Simulation summary

At the r2SCAN level, Nb7B4C4 (space group Immm) shows a perceptual lightness L* of 80, a color coordinate a* of -1, a yellowness (b*) of 3 and a CIELAB chroma C* of 3.